{"compound": "michenerite (BiPdTe)", "system": "(001) surface plane, 10.0 Å film", "method": "r2SCAN meta-GGA", "electron work function [eV]": 4.4}
{"compound": "trigonal CN2Zr6", "space_group": "P-31m", "system": "(10-10) surface plane, 4.9 Å film", "method": "r2SCAN meta-GGA", "electron work function [eV]": 3.0}
{"compound": "trigonal Co5Fe6Ni", "space_group": "P-3m1", "system": "(10-10) surface plane, 3.4 Å film", "method": "PBEsol+SOC", "electron work function [eV]": 4.4}
{"compound": "tetragonal Mg2Rh2Si", "space_group": "P4/mbm", "system": "(100) surface plane, 12.1 Å film", "method": "DFT-LDA", "electron work function [eV]": 4.0}